Computed values

r2SCAN+rVV10 gives a free-standing (001) slab of polar orthorhombic (Pca21) Hf0.5Zr0.5O2 with 6 cation layers (P along c, Hf and Zr ordered on alternate planes, adsorption of 1 × (F⁻ on the positive side, H⁺ on the negative side) per 26 Å²) (remark: not checked against measurements) an average bond length of 2-fold coordinated O at the negative polar surface of 2.01 angstrom, an average Bader charge of O bonded to 2 cations at the negative polar face of -1.24 e, an average bond length of 3-fold coordinated O at the negative polar surface of 2.17 angstrom, an average Bader charge of O bonded to 3 cations at the negative polar face of -1.35 e, an average M–(μ_2-OH) bond length at the P− surface of 2.18 angstrom and an average Bader charge q_B of OH bridging 2 cations on the negatively polarised face of -0.68 e.

r2SCAN+rVV10 predicts that a substrate-free ultrathin HfO2 film (polar orthorhombic Pmn21 parent phase, (011) orientation, 2 cation layers) (indices referred to a 3.4 × 5.1 × 3.8 Å cell, clean surfaces, faces labeled by the as-cut polarization) (remark: not checked against measurements; the film left that phase as it relaxed, and what it became depends on the search) has a mean bond distance from O to its 2 nearest-neighbor cations at the surface the polarization points toward of 1.97 angstrom, an average net atomic charge (Bader) of oxygen with 2 cation neighbors at the polarization's positive face of -1.22 e, a mean bond distance from O to its 3 nearest-neighbor cations at the surface the polarization points toward of 2.14 angstrom, an average net atomic charge (Bader) of oxygen with 3 cation neighbors at the polarization's positive face of -1.34 e, a mean bond distance from O to its 4 nearest-neighbor cations at the surface the polarization points toward of 2.19 angstrom and an average net atomic charge (Bader) of oxygen with 4 cation neighbors at the polarization's positive face of -1.35 e.

r2SCAN+rVV10 gives a free-standing (001) film of 6 cation layers cut from polar orthorhombic (Pca21) ZrO2 (polar axis c, in-plane lattice relaxed, with areas as cut, bare, faces named by its polarization as cut) (remark: not checked against measurements; the film left that phase as it relaxed, and what it became depends on the search) a mean bond distance from O to its 2 nearest-neighbor cations at the surface the polarization points toward of 1.99 angstrom, an average net atomic charge (Bader) of oxygen with 2 cation neighbors at the polarization's positive face of -1.24 e, a mean bond distance from O to its 4 nearest-neighbor cations at the surface the polarization points toward of 2.23 angstrom and an average net atomic charge (Bader) of oxygen with 4 cation neighbors at the polarization's positive face of -1.38 e.